Computed values

Within r2SCAN+rVV10, B31 NiSi (face: (0 1 1), rich: Si) is found to have a surface formation energy of the most stable termination of the (011) facet at the upper limit of the silicon chemical potential of 1.92 J/m² and a Φ of the (011) surface (lowest-energy termination, Si-rich limit) of 4.74 eV.